| Compound | System | Functional | Remark | Result |
|---|---|---|---|---|
| Ru(C6H6)(chd) adsorbed on Ru(10-15) precovered with 5.9 O per nm² | 1.69 nm² cell, chd: 1,3-cyclohexadiene | r2SCAN+rVV10//rev-vdW-DF2 | the same calculation in rev-vdW-DF2 missed its lab check on clean surfaces; the layer rearranges into a higher form than its reference, and a lower one may exist; an adsorbate's ring lies on the surface, and has nearly left its metal; the search may have missed a lower arrangement of the layer | adsorption energy E_ads (negative = bound) -3.65 eV |
| C2H2 on Si-terminated Mo3Si(110) with 11.8 N atoms per nm² preadsorbed | 1.35 nm² cell | optB88-vdW//rev-vdW-DF2 | the same calculation in rev-vdW-DF2 missed its lab check on clean surfaces; the surface itself rearranges; the layer rearranges into a higher form than its reference, and a lower one may exist; the layer has a lower arrangement that the search missed; may include a further rebuilding of the surface | adsorption energy E_ads (negative = bound) -2.35 eV; weakening of adsorption relative to the clean surface (positive if weaker) -0.15 eV |
| NH3 on Ir(111) with 1.9 hfac nm⁻² preadsorbed | 1.61 nm² cell, hfac: hexafluoroacetylacetonate | r2SCAN+rVV10//rev-vdW-DF2 | the same calculation in rev-vdW-DF2 missed its lab check on clean surfaces | adsorption energy E_ads (negative = bound) -1.71 eV |
| pyridine adsorbed on InP(100)-(2×2), ending in P dimers with one H each | coverage 0.72 per nm², intact | HSE06-D3//r2SCAN+rVV10 | not checked against measurements | adsorption energy (negative if bound) -0.79 eV |
| SiF4 adsorbed on fluorinated bixbyite In2O3(111), with 3.4 bridging F per nm² | coverage 0.56 per nm², intact | HSE06-D3//r2SCAN+rVV10 | not checked against measurements; a bond of the surface opens | adsorption energy (negative if bound) -1.05 eV |
| PF3* on Si-terminated Mo5Si3(110) | - | RPBE//rev-vdW-DF2 | the same calculation in rev-vdW-DF2 missed its lab check | adsorption energy E_ads (negative = bound) -0.61 eV; formation energy relative to HF(g), PH3(g) and H2(g) -1.62 eV |
| Al(CH3CH(CH2)CH3)3 adsorbed on Al/Ni-terminated NiAl(110) precovered with 1.8 PF3 per nm² | 1.64 nm² cell | optB88-vdW//rev-vdW-DF2 | the same calculation in rev-vdW-DF2 missed its lab check on clean surfaces; an adsorbed state may be short-lived | adsorption energy E_ads (negative = bound) -1.71 eV |
| MoF5 on O/Mo(110) at an O precoverage of 10.7 atoms/nm² | 1.12 nm² cell | RPBE//rev-vdW-DF2 | the same calculation in rev-vdW-DF2 missed its lab check on clean surfaces; the layer rearranges into a higher form than its reference, and a lower one may exist; an adsorbed state may be short-lived; it may split as it lands; the layer has a lower arrangement that the search missed | adsorption energy E_ads (negative = bound) -0.28 eV; weakening of adsorption relative to the clean surface (positive if weaker) 2.34 eV |
| ethanol adsorbed on clean Ag(111) | coverage 0.87 per nm², intact | r2SCAN+rVV10 | this method missed its lab check | adsorption energy (negative if bound) -0.55 eV |
| SiH3(NMe2) adsorbed on AlN(10-10), with one NH2 on each top Al and one H on each top N | coverage 1.08 per nm², intact | r2SCAN+rVV10 | not checked against measurements | adsorption energy (negative if bound) -0.45 eV |
| F2 adsorbed on amorphous HfO2 with 6.7 F per nm² | coverage 0.84 per nm², intact | RPBE-D3//r2SCAN+rVV10 | not checked against measurements; partly dissociated, with a bond stretched by over 18%; one small patch, and a learned potential made the glass; the surface is metastable, as it has a lower form; at best metastable, as a reacted form is lower in r2SCAN+rVV10 | adsorption energy (negative if bound) -0.30 eV |
| SiHCl3 adsorbed on Ni-terminated δ-Ni2Si(100) (axes b < a < c) precovered with 22.9 Ni per nm² | 1.05 nm² cell | RPBE//rev-vdW-DF2 | the same calculation in rev-vdW-DF2 missed its lab check on clean surfaces; an adsorbed state may be short-lived; it may split as it lands | adsorption energy E_ads (negative = bound) -0.02 eV |
| BH2OC(CH3)(CHC(CH3)(O)) adsorbed on the Rh(100) surface | - | RPBE//rev-vdW-DF2 | the same calculation in rev-vdW-DF2 missed its lab check; a lower, chelated state may have been missed; some starts fell apart, so it may be short-lived | adsorption energy E_ads (negative = bound) -0.15 eV; formation energy w.r.t. BH3(g) + H2O(g) + CH4(g) + H2(g) 4.49 eV |
| SiH(NMe2)3 adsorbed on fluorinated rutile TiO2(110), with 5.2 terminal F and 5.2 bridging F per nm² | coverage 0.87 per nm², intact | HSE06-D3//r2SCAN+rVV10 | not checked against measurements; the program warned about an electronic state; the gap nearly closes, so it's sensitive to the cell and method; depends on the slab's thickness; the surface is metastable, as it has a lower form; at best metastable, as a reacted form is lower in r2SCAN+rVV10 | adsorption energy (negative if bound) -0.84 eV |
| Si2H6 on a Si0.5Ge0.5(100) slab with Si-bound OH and Ge-bound H on each dimer, on alternating sides of the row | coverage 0.82 per nm², intact | r2SCAN+rVV10 | not checked against measurements; one random arrangement of the alloy; at best metastable, as a reacted form is lower in r2SCAN+rVV10 | adsorption energy (negative if bound) -0.46 eV |
| MoI4(ads) on Si-terminated t-MoSi2(112) (H precoverage = 7.3 nm⁻²) | 1.24 nm² cell | rev-vdW-DF2 | this method missed its lab check on clean surfaces; the surface itself rearranges; the layer rearranges into a higher form than its reference, and a lower one may exist; it may split as it lands | adsorption energy E_ads (negative = bound) -2.15 eV |
| GeH4/Ge(100)-(2×1) with OH and H on opposite ends of each dimer and every OH on the same side of the row | coverage 0.78 per nm², intact | r2SCAN+rVV10 | not checked against measurements | adsorption energy (negative if bound) -0.29 eV |
| adsorbed SiCl4 on the silicon-terminated (111) surface of CoSi2 already bearing 6.3 CH2CHCH2 per square nanometer | 1.12 nm² cell | r2SCAN+rVV10//rev-vdW-DF2 | the same calculation in rev-vdW-DF2 missed its lab check on clean surfaces; the surface itself rearranges; the search may have missed a lower arrangement of the layer | adsorption energy E_ads (negative = bound) -0.45 eV; weakening of adsorption relative to the clean surface (positive if weaker) -0.03 eV |
| Si2H6 adsorbate on bixbyite Y2O3(111) bearing 3.1 bridging F per nm² from fluorination | coverage 0.52 per nm², intact | HSE06-D3//r2SCAN+rVV10 | not checked against measurements | adsorption energy (negative if bound) -0.98 eV |
| AlH3(N(CH3)3) adsorbed on Al-terminated γ-TiAl(110) precovered with 8.8 Cl per nm² | 1.37 nm² cell | rev-vdW-DF2 | this method missed its lab check on clean surfaces; the surface itself rearranges; the layer rearranges into a lower form than its reference; an adsorbed state may be short-lived; it may split as it lands; the layer has a lower arrangement that the search missed; the search may have missed a lower arrangement of the layer; may include a further rebuilding of the surface; the layer is metastable | adsorption energy E_ads (negative = bound) -1.97 eV |
| ZnEt2 adsorbed on fluorinated wurtzite ZnO(0001), with 5.6 bridging F per nm² | coverage 0.92 per nm², intact | ωB97M-V//r2SCAN+rVV10 | not checked against measurements; the slab has an unscreened polarization field; a bond of the surface opens | adsorption energy (negative if bound) -1.56 eV |
| SiH3N(CH3)2 adsorbed on Ni/Si-terminated NiSi(111) precovered with 1.9 (Cp) per nm² | 1.54 nm² cell | rev-vdW-DF2 | this method missed its lab check on clean surfaces; an adsorbed state may be short-lived | adsorption energy E_ads (negative = bound) -0.73 eV |
| adsorbed Ni(CO)4 on the silicon-terminated (111) surface of NiSi2 already bearing 5.2 CH3 per square nanometer | 1.15 nm² cell | optB88-vdW//rev-vdW-DF2 | the same calculation in rev-vdW-DF2 missed its lab check on clean surfaces | adsorption energy E_ads (negative = bound) -0.53 eV; weakening of adsorption relative to the clean surface (positive if weaker) -0.03 eV |
| atomic N adsorbed on a-Ta2O5 with 4.7 OH nm⁻² | coverage 0.79 per nm² | rev-vdW-DF2//r2SCAN+rVV10 | not checked against measurements; one small patch, and a learned potential made the glass; the surface is metastable, as it has a lower form; a bond of the surface opens | adsorption energy (negative if bound) -1.89 eV; adsorption energy with respect to 1/2 N2(g) 3.27 eV |